## Ni3Au3Sn2 (Pm)
GGA-PBEsol results
average Au-site bond length (12 nearest neighbors): 2.869 Å